DFT results

Within r2SCAN+rVV10, a cluster of 6 Cu atoms on the bare IrO$_2$(110) surface (most stable isomer lying flat on the surface) (remark: the thin slab distorts) is found to have a shortest Cu-Cu distance in the cluster of 2.40 angstrom, a shortest distance to a surface O atom of 1.94 angstrom, an overall charge state of the cluster from Bader charge analysis of 2.34 e, a net spin magnetisation of the cluster by Hirshfeld partitioning of 0.0 μB and a cluster adhesion energy referenced to the unrelaxed gas-phase cluster in its supported shape (positive means bound) of 14.42 eV.